RPBE//rev-vdW-DF2 run on the reaction CH2C(C)O* → CH2* + CCO* on Ru(0001) (remark: not checked against measurements) finished: ΔrE for separately adsorbed species = -0.49 eV
ωB97M-V//r2SCAN+rVV10 run on amorphous SiO2 with 4.1 OH groups per square nanometer, reaction O-H* + O-SiH2I* → (O)2SiH2* + HI (later ligand exchange; following O-H* + SiH2I2 → O-SiH2I* + HI; the grafted Si is bonded to one O of the surface), 1.45 nm² slab cell (remark: not checked against measurements; one patch of a glass that a learned potential made) finished: reaction energy including product desorption = 0.16 eV, ΔE_rxn (adsorbed products, before desorption) = -0.11 eV, product desorption energy = 0.26 eV
optB88-vdW//rev-vdW-DF2 run on reaction Ta(N(CH3)2)2N* → Ta(N(CH3)2)2* + N* on N-terminated ε-TaN(10-11) (remark: this method puts whole depositions too far uphill) finished: ΔrE for separately adsorbed species = 1.32 eV
r2SCAN+rVV10//rev-vdW-DF2 run on reaction Ni(Cp)* → Ni(cyclo[CCHCHCHCH])* + H* on Ni/Si-terminated NiSi(010) (axes b < a < c) (remark: this method puts whole depositions too far uphill) finished: ΔrE for separately adsorbed species = 0.13 eV
rev-vdW-DF2 run on the reaction CH3C* → CH2C* + H* on Si-terminated TiSi(210) (axes b < c < a) (remark: not checked against measurements) finished: ΔrE for separately adsorbed species = 0.32 eV
rev-vdW-DF2 run on the reaction CH2NHC* → CH2NC* + H* on Si-terminated CoSi2(111) (remark: not checked against measurements) finished: ΔrE for separately adsorbed species = 0.38 eV
r2SCAN+rVV10//rev-vdW-DF2 run on the reaction CHCHCHCCHO* → CHCHCHCCO* + H* on Cu(111) (remark: not checked against measurements) finished: ΔrE for separately adsorbed species = 0.34 eV
rev-vdW-DF2 run on the reaction AlH(CH3)2Cl* + Ti(CH3)Cl2* → Ti(CH3)2Cl2* + AlH(CH3)Cl* on Al-terminated Al3Ti(110) (remark: this method puts whole depositions too far uphill) finished: ΔrE for separately adsorbed species = -0.38 eV